Q: What does DFT-HSE06 give for a Si dangling bond (backed by three Si, a model of the Pb1 centre) with added CH3 near the interface of Si₄O₅N₂ on a Si(001) substrate (z = 1.1 Å into Si, with z = 0 at interface 2) (remark: one site in one model; the site was built around H, so may be tight; a lower structure may be missing; its depth differs with its charge; not checked against measurements)?
A: The passivation reaction energy (negative if exothermic) exchanging atoms with graphite and H2 molecules (Fermi level at mid-gap of Si) is -0.53 eV and the ΔE_pass (from CH₄, 1/2 H₂ released, EF at Si midgap, negative if exothermic) is 0.84 eV.